Computed values

revTPSS run on C2 Hf1 Si1 in #26, neutral Si-on-Hf antisite defect, 32-atom cell finished: calculated maximum gap around the Fermi energy = 0.346 eV, calculated highest occupied to lowest unoccupied eigenvalue gap = 0.346 eV
HSE12 run on Al5 In1 N4 P2 in #8, neutral O in an interstitial position, 36-atom cell finished: mean density of states in a window of roughly ±0.4 eV centred on E_F = 0.060 states/eV per atom
optB88-vdW run on Nb1 Pd1 Si1 in #62, Nb-site vanadium, 25% V finished: mean density of states in a window of roughly ±0.4 eV centred on E_F = 0.637 states/eV per atom
PET-OMAD-S (machine-learned potential) run on C4 Ta3 Ti5 in #160, Ti-site Hf (site 1 of 3), 1 in 20 finished: ΔE_sub = 0.22 eV
vdW-DF3-opt2 run on Ir2 Rh1 W1 in #38, neutral Ir monovacancy (site 3 of 3), 32-atom cell finished: mean density of states in a window of roughly ±0.4 eV centred on E_F = 0.634 states/eV per atom
SevenNet-0 (machine-learned potential) run on ordered Bi2Se0.5Te2.5 in #12 finished: G_VRH = 9.61 GPa, Hill Young's modulus E_H = 24.88 GPa, Poisson's ratio ν_H in the Hill approximation = 0.295, longitudinal wave velocity of the polycrystalline aggregate = 2.156 km s⁻¹, polycrystalline transverse sound velocity = 1.163 km s⁻¹, Debye temperature from elastic constants = 116.7 K
HISS run on β-MoSi2 in P6222, Sn substituting for Si, 5.56% Sn finished: calculated maximum gap around the Fermi energy = 0.581 eV, calculated highest occupied to lowest unoccupied eigenvalue gap = 0.581 eV
SOGGA11 run on O6 Sn2 Ti1 in #136, O-site F (site 2 of 2), 1 in 24 (remark: doubtful: it includes the strain energy of another functional's geometry) finished: ΔE_sub = -0.13 eV
DFT (PBEsol) run on Al1 Si1 Sr1 Zn2(100) slab in #107, 10.6 Å film finished: mean density of states in a window of roughly ±0.2 eV centred on E_F = 0.312 states/eV per atom
r2SCAN+D3(BJ) run on Br1 Cl2 Nb1 O1 in #5, Br-site Te, 1 in 6 finished: net magnetic moment of the simulation cell (spin only) = 1 μB, max. atomic spin moment m_s = 0.547 μB
DFT (PBEsol) run on Ga2 Mn1 Rh3 in #164, neutral Mn-on-Rh antisite defect (next to 6 Ga and 2 Mn), 36-atom cell finished: mean density of states in a window of roughly ±0.4 eV centred on E_F = 0.415 states/eV per atom, spin polarization around the Fermi energy = 12.14 %, net magnetic moment of the simulation cell (spin only) = 29.42 μB, max. atomic spin moment m_s = 3.637 μB
r2SCAN meta-GGA run on Ag4 Zn1(100) slab in #12, 9.5 Å film finished: E_surf = 1.11 J/m^2